CeNiPuO6 in P-31c; r2SCAN+U; magnitude of the Ni spin magnetic moment with spin-orbit coupling: 1.67 Bohr magnetons; magnitude of the Pu spin magnetic moment with spin-orbit coupling: 1.99 Bohr magnetons
rhombohedral plutonium platinum hydride PuPtH6 in No. 166; DFT (r2SCAN); magnitude of the Pu spin magnetic moment with spin-orbit coupling: 4.79 Bohr magnetons
Hf2ZrMn in P4/mmm; DFT (r2SCAN); magnitude of the Hf spin magnetic moment with spin-orbit coupling: 0.19 Bohr magnetons; magnitude of the Mn spin magnetic moment with spin-orbit coupling: 3.61 Bohr magnetons
cubic HfZrCoRh intermetallic in No. 216; DFT (r2SCAN); magnitude of the Co spin magnetic moment with spin-orbit coupling: 1.63 Bohr magnetons; magnitude of the Rh spin magnetic moment with spin-orbit coupling: 0.35 Bohr magnetons; total spin magnetic moment with spin-orbit coupling: 1.70 μB per formula unit